Crystal, Symmetry, Method, Density of electronic states g(E) within roughly 0.2 eV on either side of the Fermi level [states/eV per atom]
Rb2AuGaH6, Fm-3m, GGA-PBEsol, 0.143